Formula	Symmetry	System	Theory	Remark	Result
oxidation by aqueous H2O2 of the Si–Si bond in silicon modeled as a SiH2(OH)–SiH2OH cluster	-	3 more waters included explicitly, 1 mol dm⁻³ etchant, oxidation proceeds stepwise	ωB97M-V/SMD//B3LYP-D4	this method missed its lab check	ΔE‡_elec(gas) contribution to ΔG‡ (25 °C) 9.5 kJ/mol; implicit solvation contribution to the free energy barrier at 25 °C 29.8 kJ/mol; zero-point vibrational energy (ZPVE) contribution to the Gibbs energy of activation at 25 °C 1.6 kJ/mol; thermal enthalpy contribution to ΔG‡ at 25 °C 1.7 kJ/mol; contribution of the entropy of activation to ΔG‡ at 25 °C (−TΔS‡) 45.9 kJ/mol
O vacancy near the SiO2/Si0.75Ge0.25(001) interface, Si0.75Ge0.25 coherently strained to Si	-	0.9 Å into the Si0.75Ge0.25 from interface 1, total charge 0, reaction: Si-Si + HF → Si-F + H-Si	HISS	one path at one site in one model; not checked against measurements	reverse reaction barrier 2.66 eV
AlH(PH3) → Al(PH3) + H (gas phase)	-	-	PBE0-D3(BJ)//ωB97X-D3(BJ)	not checked against measurements	energy required to break the bond at T = 0 K 2.80 eV
monoclinic gallia	-	Al replacing Ga adjacent to a Ga-site vacancy, charge -1, spin 1, on the Ga site with 4 O at a mean 1.84 Å and the Ga site with 4 O at a mean 1.84 Å, about C2h symmetry, nucleus: Ga with 6 O at 1.92 to 2.11 Å, 3.46 Å from the atom with the most spin, mean of 2 alike	PBEsol on HSE06 geometries	-	⁶⁹Ga quadrupole coupling constant 12.7 MHz; net unpaired spin inside the atomic Voronoi polyhedron -0.001 electrons
α-Al2O3	R-3c	Mg on Al's site, charge +1, spin 1, about C1 symmetry	PBEsol on HSE06 geometries	-	spin population summed over all Al atoms -0.01 electrons; spin population summed over all Mg atoms 0.01 electrons; spin population summed over all O atoms 2.01 electrons
rutile TiO2 with 1 Sn for Ti in 16 formula units	-	stress-free, space group Fmmm, the ideal rutile cell's axes a ≤ b	PBEsol on r2SCAN+rVV10 geometries	not checked against measurements	average BEC of Ti along a 6.18 e; average Born effective charge of Ti along the b axis 6.18 e; average dynamical effective charge of titanium in the c direction 7.53 e; average BEC of Sn along a 4.93 e; average Born effective charge of Sn along the b axis 4.93 e; average dynamical effective charge of tin in the c direction 5.12 e
a-In–Ga–Zn–O with cation ratio In:Ga:Zn = 3:1:2	-	O atom (neighbours Ga at 1.94 Å (which has 6 O), Zn at 1.99 Å (5 O), In at 2.05 Å (3 O), Zn at 2.33 Å (5 O); 3.69 Å from the defect) at an O vacancy (charge +1; the missing O was bonded to 1 In, 2 Ga and 1 Zn; nearest metals In at 1.8 Å, Ga at 2.1 Å, Zn at 2.1 Å, Ga at 2.2 Å and In at 3.8 Å)	LAK on r2SCAN geometries	not checked against measurements; a learned potential made the glass; it may ionize in a larger cell; this form is never the stable one in HSE06	¹⁷O Fermi contact term -28.0 MHz; smallest-magnitude ¹⁷O A-tensor principal component -20.8 MHz; principal ¹⁷O HFCC (middle in magnitude) -21.0 MHz; largest-magnitude principal component of the oxygen-17 hyperfine interaction -42.4 MHz
LiTaO3	R3c	(11-20) surface, LiNbO3-type structure, 15.4 Å slab, relaxed in the 1×1 cell, a cut that shares one atomic plane's atoms between the two sides, with Li and Ta outermost on both sides, for the O atom 2.22 Å below the outermost atom	r2SCAN	may depend on the slab's thickness; the slab may have begun to change phase, so it may depend on the thickness	atomic displacement along the outward surface normal from the bulk-truncated position -0.25 Å; displacement parallel to the surface from the ideal bulk site 0.51 Å; Bader effective charge Q -1.33 e; shortest oxygen-tantalum distance 2.019 Å